Simulation summary

According to HSE06 ΔSCF on r2SCAN+rVV10 geometries, a surface Ga atom (bonded to 4 O, and to N of the adsorbate; 0.9 Å below the adsorbate-free surface's top heavy atom) beside intact adsorbed SiH(NMe2)3 on amorphous InGaZnO4 with 6.9 OH per nm² (coverage 0.86 per nm²) (remark: its lab check passed, but had no case like this; one small patch, and a learned potential made the glass; the surface is metastable, as it has a lower form; its calibration, in a metal, may not carry over; at best metastable, as a reacted form is lower) has a core-level Ga 2p3/2 binding energy (from the vacuum level of the adsorbate-free surface, calibrated to one measured line) of 1122.04 eV.

At the r2SCAN ΔSCF on r2SCAN+rVV10 geometries level, a surface Ga atom (bonded to 3 As, and to O of the adsorbate; 0.5 Å below the adsorbate-free surface's top heavy atom; one of 2 alike) beside intact adsorbed MoO2Cl2 on pristine GaAs (110) facet (surface concentration Γ = 0.74 nm⁻²) (remark: its lab check passed, but had no case like this; its calibration, in a metal, may not carry over) shows a core-level Ga 2p3/2 binding energy (from the vacuum level of the adsorbate-free surface, calibrated to one measured line) of 1121.93 eV.

According to HSE06 ΔSCF on r2SCAN+rVV10 geometries, a Ga atom (in C2H6Ga; bonded to 2 C, and to Si of the surface) of reacted GaMe3 (split into C2H6Ga (on Si) and CH3 (on Si)) on clean (100) surface of silicon with p(2×2) ordering of buckled dimers (surface concentration Γ = 0.85 nm⁻²) (remark: its lab check passed, but had no case like this; its calibration, in a metal, may not carry over; other products may be lower) has a core-level Ga 2p3/2 binding energy (from the vacuum level of the adsorbate-free surface, calibrated to one measured line) of 1122.14 eV.

According to PBEsol ΔSCF on r2SCAN+rVV10 geometries, a surface Ga atom (bonded to 3 N, and to C of the adsorbate; 0.2 Å above the adsorbate-free surface's top heavy atom) beside reacted SiMe3(NMe2) (split into C4H12NSi (on Ga and N) and CH3 (on Ga)) on pristine GaN (10-10) facet (surface concentration Γ = 1.01 nm⁻²) (remark: its lab check passed, but had no case like this; its calibration, in a metal, may not carry over; other products may be lower) has a core-level Ga 2p3/2 binding energy (from the vacuum level of the adsorbate-free surface, calibrated to one measured line) of 1121.85 eV.

At the r2SCAN ΔSCF on r2SCAN+rVV10 geometries level, a Ga atom (bonded to 3 N, and to O of the surface) of intact adsorbed Ga(NMe2)3 on (101)-oriented α-cristobalite SiO<sub>2</sub> with a single-silanol surface concentration of 4.9 × 10¹⁴ cm⁻² (surface concentration Γ = 0.61 nm⁻²) (remark: its lab check passed, but had no case like this; its calibration, in a metal, may not carry over; at best metastable, as a reacted form is lower) shows a core-level Ga 2p3/2 binding energy (from the vacuum level of the adsorbate-free surface, calibrated to one measured line) of 1123.19 eV.